DFT results

a (001)-oriented CrAsTe surface [P213] (9.4 Å thick layer) was studied in r2SCAN, where its net moment equals 1.00 μB per atom.
Within HSE12, a (001)-oriented HfCrAl4 surface [Pmma] (19.7 Å thick layer) is found to have a calculated band gap of 0.00 eV.
Neutral V_Al in YCuAl [P-62m] (27-atom supercell) was studied in r2SCAN, where its density of states within about 0.4 eV of the Fermi level equals 0.533 states/eV per atom.
Within SevenNet-l3i5 (machine-learned potential), a (010)-oriented Rh5Sn surface [Cmmm] (11.6 Å thick layer) is found to have a surface energy of 2.19 J/m².
Neutral V_Ga (site 4 of 6) in Ga6N3P2As [Pm] (24-atom supercell, referenced to the pure elements) was studied in OFR2 (remark: doubtful: it includes the strain energy of another functional's geometry), where its defect formation energy equals 3.14 eV.
CaO4Cl2 [Ccce] was studied in rMS-RPBEl, where its calculated smallest direct gap equals 3.490 eV.
Within r2SCAN, the (110) surface of SnGe2Te6 [C2/c] (8.7 Å film) is found to have a surface energy of 0.19 J/m².
ZrV3Mo2N6 [P3m1] was studied in HSE06, where its elastic constant C33 equals 788.6 GPa, its elastic constant C44 equals 236.6 GPa and its Poisson's ratio (Hill average) equals 0.263.
Fr2CuF6 [Fm-3m] was studied in r²SCAN+rVV10, where its density of states within about 0.4 eV of the Fermi level equals 0.312 states/eV per atom, its spin polarisation near the Fermi level equals 99.60 % and its largest spin moment on one atom equals 0.623 μB.
Neutral Mg_i in Mg4CuGa [C2/c] (24-atom supercell) was studied in r2SCAN, where its density of states within about 0.4 eV of the Fermi level equals 0.331 states/eV per atom.
Within r²SCAN+D3(BJ)-ATM, neutral V_Br (5-fold site) in Cs5Br3I2 [C2/m] (30-atom supercell) is found to have a net spin moment of the cell of 1 μB and a largest spin moment on one atom of 0.030 μB.
Within HSE06, the (10-10) surface of WCo [R-3m] (6.2 Å film) is found to have a net moment of 0.81 μB per atom.